Computed values

We ran HSE06 (relaxed in HSE06) on the F_O defect in melt-quenched amorphous InGaZnO4 (quench rate: 3 K/ps) (O position, pre-defect bond distances (Å): 1.96 (Zn), 2.02 (Ga), 2.19 (In), 2.26 (In)) (remark: a learned potential made the glass; not checked against measurements; one site in one model) and found that its O vacancy filling energy relative to ½F2 (q = 0 empty, q = +1 filled, EF at the CBM, negative if exothermic) is -4.67 eV.